## Ti4SSe5Te2 (space group Pm)
LDA results
mean density of states in a window of roughly ±0.4 eV centred on EF: 0.610 states/eV per atom

## TlCsH2 (space group R-3m)
revTPSS results
mean density of states in a window of roughly ±0.2 eV centred on EF: 0.167 states/eV per atom
Fermi velocity averaged over the Fermi surface: 6.060 10⁵ m/s

## SnGe (space group P63mc)
PBEsol results
volume: 28.5 A^3/atom

## NbTaK2O6 (space group P4/mmm), +1.8% shear deformation between [001] and [100]
PBE results
calculated energy gap: 1.51 eV
experimental value: unstrained KTa0.5Nb0.5O3 (alloy): band gap = 3.6 eV

## Li2HfMoO6 (space group R3)
SCAN results
remark: doubtful: it includes the strain energy of another functional's geometry
formation energy from the elements: -2.76 eV/atom

## Al2SrSi2 (space group P-3m1), external pressure of 2 GPa
TPSS results
volume: 21.9 A^3/atom

## LiNa2As3S6 (space group P2/m)
PBE results
formation energy from the elements: -0.39 eV/atom

## 1T-RhTe2 (space group P-3m1)
r2SCAN+rVV10 results
mean density of states in a window of roughly ±0.2 eV centred on EF: 0.505 states/eV per atom

## Janus SnSSe, P3m1-ordered, unlike-pair fraction 50%
r2SCAN+D3(BJ) results
volume: 24.6 A^3/atom

## TaSi7C8 (space group R3m), +2.4% strain along the [0001] axis, no transverse cell relaxation
GFN1-xTB (tight binding) results
remark: doubtful: the average over energy may be far from the value at the Fermi level itself, and can even change the other way
mean density of states in a window of roughly ±0.4 eV centred on EF: 0.158 states/eV per atom

## CSi3 (space group P-4m2)
PBEsol results
volume: 14.5 A^3/atom

## InBN2 (space group Pmm2)
rev-vdW-DF2 results
volume: 12.5 A^3/atom